Computed values

Within r2SCAN meta-GGA, the rhombohedral Pb₂PdNa₆(10-11) surface in R-3m, #166 is found to have a work function of 2.59 eV. Within r2SCAN meta-GGA, the Cr₂GeC MAX phase(10-10) surface is found to have a work function of 4.36 eV. the tetragonal Pd₃Mn₂(1 0 5) surface in I4/mmm, #139 was studied in r2SCAN meta-GGA, where its work function equals 4.60 eV. Within r2SCAN meta-GGA, the (11-21) surface of PrPt3Cu2 in P6/mmm is found to have a work function of 4.37 eV. Within r2SCAN meta-GGA, the orthorhombic IrSc₃Si₃(2 0 1) surface in Pnma, #62 is found to have a work function of 3.72 eV. the rhombohedral Ir₃NiPr₂(20-25) surface in R-3m, #166 (no spin) was studied in r2SCAN meta-GGA, where its work function equals 3.31 eV. the hexagonal Zn₅Eu(21-32) surface in P6/mmm, #191 was studied in r2SCAN+rVV10, where its work function equals 3.68 eV. the rhombohedral Zr₃N₂(11-20) surface in R-3c, #167 was studied in r2SCAN+rVV10, where its work function equals 3.44 eV. the Chevrel-phase Mo₆YbS₈(10-11) surface was studied in r2SCAN meta-GGA, where its work function equals 4.84 eV. the cubic Ba(2 1 1) surface in Im-3m, #229 was studied in r2SCAN meta-GGA, where its work function equals 2.31 eV. As measured, Ba (Im-3m) has a work function of 2.51 eV (average value). Within r2SCAN meta-GGA, the hexagonal Al₃Zr₅C(21-30) surface in P6₃/mcm, #193 is found to have a work function of 4.44 eV. Within r2SCAN meta-GGA, the monoclinic AuPd₄B(1 1 -2) surface in C2/m, #12 is found to have a work function of 4.76 eV. Within r2SCAN meta-GGA, the (01-12) surface of Zr5Sn2C3 in R-3m is found to have a work function of 3.68 eV. the tetragonal Ru₄TaHf₃(2 1 4) surface in P4/mmm, #123 was studied in r2SCAN meta-GGA, where its work function equals 3.63 eV. Within r2SCAN meta-GGA, the tetragonal Co₂NdGe₂(0 0 1) surface in I4/mmm, #139 is found to have a work function of 2.26 eV. Within r2SCAN meta-GGA, the inverse perovskite InTm₃N(1 1 0) surface is found to have a work function of 2.87 eV. Within r2SCAN meta-GGA, the hexagonal Ga₂CoHf₆(10-10) surface in P-62m, #189 is found to have a work function of 4.06 eV. Within r2SCAN meta-GGA, the (310) surface of Ta4Nb4Ru in C2/m is found to have a work function of 4.59 eV. Within r2SCAN meta-GGA, the monoclinic CoTa₅(1 1 -2) surface in C2/m, #12 is found to have a work function of 4.66 eV. Within r2SCAN meta-GGA, the orthorhombic Zn₃Ba₂Si(0 1 1) surface in Fmmm, #69 is found to have a work function of 2.19 eV. Within r2SCAN meta-GGA, the rhombohedral RhTa₈(10-10) surface in R-3, #148 is found to have a work function of 4.69 eV. Within r2SCAN meta-GGA, the tetragonal Bi₂LaLi(1 0 3) surface in P4/nmm, #129 is found to have a work function of 3.93 eV. the monoclinic ordered Sc₂Te₂.₅Se₀.₅(0 0 1) surface in C2/m, #12 was studied in r2SCAN+rVV10, where its work function equals 5.44 eV. the tetragonal TaHfN(1 1 1) surface in P4/nmm, #129 was studied in GGA-PBEsol, where its work function equals 3.20 eV.